First-principles data

tetragonal MgAg$_2$TiSe$_4$ (I$\bar{4}$), applied [110]–[001] shear of +0.75% | PBEsol | lowest ω$_{opt}$(Γ) (< 0 if imaginary) 22.76 cm-1 | relative permittivity ε$_r$ (electronic contribution, averaged over directions) 8.849 | zero-frequency electronic refractive index (directional average) 2.975
hexagonal Ti$_2$Al (P$\bar{6}$2m) | SOGGA | lowest ω$_{opt}$(Γ) (< 0 if imaginary) 182.1 cm-1
Au3Li (Pm-3m) | r2SCAN | lowest ω$_{opt}$(Γ) (< 0 if imaginary) 84.76 cm-1 | electron-phonon coupling constant λ 0.293 | electronic mean free path ℓ at 300 K 18.14 nm
La2NiAs2 (I4/mmm) | LDA | lowest ω$_{opt}$(Γ) (< 0 if imaginary) 45.14 cm-1
orthorhombic Sc$_2$HfP$_2$ (Immm) | MACE-MPA-0 (machine-learned potential) | lowest ω$_{opt}$(Γ) (< 0 if imaginary) 48.17 cm-1
tetragonal WCu$_2$Al (P4/mmm) | PBEsol | lowest ω$_{opt}$(Γ) (< 0 if imaginary) 131.3 cm-1
orthorhombic CuAlSTe (I2$_1$2$_1$2$_1$) | PBEsol | lowest ω$_{opt}$(Γ) (< 0 if imaginary) 54.50 cm-1
4H-Ge (P63/mmc) | LDA | lowest ω$_{opt}$(Γ) (< 0 if imaginary) 47.60 cm-1
LaAgCdSb2 (P3m1), +3% shear strain between [11-20] and [1-100] | r2SCAN | lowest ω$_{opt}$(Γ) (< 0 if imaginary) 42.05 cm-1
tetragonal Ti$_3$Pt$_2$Si (P4/mmm), lattice parameters set to Ti$_3$Pt$_2$Ga values | r2SCAN | lowest ω$_{opt}$(Γ) (< 0 if imaginary) 61.68 cm-1
Heusler TiCo2Al (Fm-3m), -1% uniaxial strain along [110] | r2SCAN | lowest ω$_{opt}$(Γ) (< 0 if imaginary) 236.1 cm-1
Ca2HgNAs (P4/mmm), on the lattice of Ca2HgNSb | r2SCAN | lowest ω$_{opt}$(Γ) (< 0 if imaginary) 15.17 cm-1
tetragonal IrIn$_6$ (P4/mmm), at 4 GPa | MACE-MPA-0 (machine-learned potential) | lowest ω$_{opt}$(Γ) (< 0 if imaginary) 43.49 cm-1
monoclinic GaAlBiSb (Cc) | PBEsol | lowest ω$_{opt}$(Γ) (< 0 if imaginary) 41.39 cm-1
hexagonal boron nitride (P$\bar{6}$m2) | LDA | lowest ω$_{opt}$(Γ) (< 0 if imaginary) 54.48 cm-1
tetragonal Ba$_2$HgP$_2$ (I4/mmm) | SOGGA | lowest ω$_{opt}$(Γ) (< 0 if imaginary) 35.64 cm-1